Computed values

| Crystal | System | Theory | Remark | Isotropic ²⁹Si hyperfine coupling a [MHz] | Axial ²⁹Si hyperfine coupling b (A∥ = a + 2b) [MHz] |
|---|---|---|---|---|---|
| Si (elemental silicon) | interstitial iron atom adjacent to a substitutional zinc impurity, charge 0, spin 2, about Cs symmetry, nucleus: Si with 4 Si at 2.34 to 2.41 Å and 1 Fe at 2.48 Å, 2.48 Å from the atom with the most spin, mean of 2 alike | DD-PBE0 on HSE06 geometries | the isotropic part lacks core polarization | 3.01 | 1.10 |